First-principles data

Within r²SCAN+rVV10, the band of the antisymmetric deformation of CH3 bonded to N (mixed with the antisymmetric deformation of CH3 bonded to Si; 4 modes per cell) at the reacting site after the step O-H* + SiMe2(NMe2)2 → O-SiMe2(NMe2)* + HNMe2 on hydroxylated α-Al$_2$O$_3$(0001) surface with 15.3 bridging OH groups per nm² (simulation cell of 1.4 nm²) (remark: not checked against measurements; the product may have lower forms) is found to have an IR intensity per cell with the field normal to the surface of 13 km/mol.

An In atom (bonded to 5 O; 3.81 Å from the defect) at an O vacancy (charge 0; the missing O was bonded to 2 In and 2 Zn; nearest metals In at 1.8 Å, In at 2.2 Å, Zn at 2.4 Å, Zn at 3.0 Å and Zn at 3.4 Å) in amorphous multicomponent oxide with In, Ga and Zn cations in a mole ratio of 1:1:4 was studied in HSE06 on r²SCAN geometries (remark: such values missed their lab check, which had only other elements; a learned potential made the glass; it may ionize in a larger cell), where its ¹¹⁵In NMR quadrupolar coupling parameter C_Q equals -197 MHz.

Within B3LYP-D4/C-PCM, the first transition state in the aqueous cleavage of the Si-O bond of Si(OH)3-OSiH3 (a cluster model of SiO2) by acetic acid (3 further explicit waters, etchant at 1 mol/L, associative path; at this point: Si-O forms) is found to have a Si–O_LG distance (LG: leaving group) of 1.698 angstrom, an imaginary frequency magnitude of 115 1/cm, a silicon–oxygen separation along the forming bond of 2.260 angstrom and an angle between the forming bond and the leaving-group bond of 175 deg.

the gas-phase dissociation Ti(OMe) → Ti + OCH3 was studied in B2GP-PLYP-D3(BJ)//ωB97X-D3(BJ) (remark: not checked against measurements; a ground state's spin is unsure), where its energy required to break the bond at T = 0 K equals 3.84 eV.

Within rev-vdW-DF2//r²SCAN+rVV10, MoOF4 adsorbed on a full inhibitor layer of butanethiol (bound by BuSH → C4H9S* + ½ H2; 5.6 per nm²), less one molecule per cell, on clean (100)-oriented TiN surface (supercell area of 1.78 nm²) (remark: not checked against measurements; it binds more strongly between the inhibitors; the adsorbed precursor is ionized, so this holds only at about one per cell; the reference layer relaxed to a lower form) is found to have a molecular adsorption energy, E(surface + molecule) − E(surface) − E(molecule) of -0.65 eV.

An I atom (bonded to Si of the surface) of reacted TiI4 (split into I3Ti (on Si) and I (on Si)) on pristine p(2×2)-reconstructed Si(100) with buckled dimers (0.85 nm⁻² coverage) was studied in PBEsol ΔSCF on r²SCAN+rVV10 geometries (remark: its lab check passed, but had no case like this; other products may be lower), where its I 3d5/2 binding energy (referenced to the vacuum level of the adsorbate-free surface, calibrated to one measured line) equals 624.38 eV.

Within CCSD(T)//ωB97X-D3(BJ), the gas-phase dissociative electron attachment e⁻ + BCl(OtBu) → BCl + OtBu⁻ (remark: not checked against measurements) is found to have a minimum energy thermochemically required for the reaction at 0 K of 2.24 eV.

a shorted KNbO$_3$ FeCAP (P4mm phase, (001) orientation) with NbO$_2$-terminated SrNbO$_3$(001) on both sides (17 cation planes thick, ending in KO, cubic perovskite SrNbO3 strained to fit the film, abrupt single-domain model, polarity named as it started, planes counted from the interface that the polarization points away from) was studied in r²SCAN+rVV10 (remark: not checked against measurements; the film lost most of its polarization as it relaxed), where its out-of-plane polar offset Δz(cation–anion) at cation plane 1 equals 0.19 angstrom, its out-of-plane polar offset Δz(cation–anion) at cation plane 2 equals 0.19 angstrom, its out-of-plane polar offset Δz(cation–anion) at cation plane 3 equals 0.11 angstrom, its out-of-plane polar offset Δz(cation–anion) at cation plane 4 equals 0.16 angstrom, its out-of-plane polar offset Δz(cation–anion) at cation plane 5 equals 0.09 angstrom and its out-of-plane polar offset Δz(cation–anion) at cation plane 6 equals 0.13 angstrom.

Within vdW-DF2, HCl adsorbed on Ru(0001), with a full layer of H in fcc hollows (coverage 0.99 per nm², intact) (remark: not checked against measurements) is found to have an E$_{ad}$ (negative values indicate attraction to the surface) of -0.15 eV.

monoclinic Ga$_2$O$_3$ was studied in PBEsol (partly with r²SCAN force constants) + 3- and 4-phonon and isotope scattering (remark: not checked against measurements), where its mean inverse phonon lifetime at 1.5 THz and 300 K equals 42 ns⁻¹, its mean inverse phonon lifetime at 2 THz and 300 K equals 70 ns⁻¹, its mean inverse phonon lifetime at 3 THz and 300 K equals 140 ns⁻¹, its mean inverse phonon lifetime at 4 THz and 300 K equals 230 ns⁻¹ and its mean inverse phonon lifetime at 6 THz and 300 K equals 350 ns⁻¹.

the gas-phase ion-pair formation e⁻ + Si(nPr)(OMe) → Si(OMe)⁺ + nPr⁻ + e⁻ was studied in ωB97M-V//ωB97X-D3(BJ) (remark: not checked against measurements), where its minimum energy thermochemically required for the reaction at 0 K equals 9.13 eV.

Within LAK on r²SCAN geometries, diamond-structure Ge (Fd-3m) in which As replaces 1.56% of the atoms (N_As = 6.8×10²⁰ cm⁻³) (periodic dopants in the neutral charge state, undoped r2SCAN lattice vectors, spin-orbit effects omitted, bottom of the conduction band taken at L) (remark: not checked against measurements; the sampled k-points may miss some valleys) is found to have a Fermi energy above the conduction band edge for jellium doping of the pure host to the same electron density of 0.374 eV.

Within ωB97M-V//ωB97X-D3(BJ), the gas-phase dissociation GeMeF3⁺ → GeF3 + CH3⁺ (remark: not checked against measurements) is found to have a dissociation energy at 0 K of 1.44 eV.

Within CCSD(T)//ωB97X-D3(BJ), gaseous Cu(CO)2 (name: dicarbonylcopper) (remark: not checked against measurements) is found to have an ionisation energy (vertical) of 5.88 eV, an IP_ad of 5.82 eV, a vertical electron affinity of 0.73 eV, an adiabatic electron affinity of 0.84 eV and an anion VDE of 0.88 eV.

Within RPBE ΔSCF on r²SCAN+rVV10 geometries, an Al atom (bonded to 3 C, and to 3 Rh of the surface) of intact adsorbed AlMe3 on pristine Rh(111) (1.01 nm⁻² coverage) (remark: not checked against measurements) is found to have a core-level Al 2p3/2 binding-energy shift (relative to Al bonded to 3 C in gaseous AlMe3, after adding the adsorbate-free surface's work function) of -1.53 eV.

Within HSE06 hybrid DFT, substitutional vanadium on the Al site in AlAs (remark: less sure for a partly filled d or f shell; this method missed its lab check) is found to have an acceptor level (0/1-) above E$_v$ of 1.66 eV and an acceptor level (0/1-) below E$_c$ of 0.43 eV.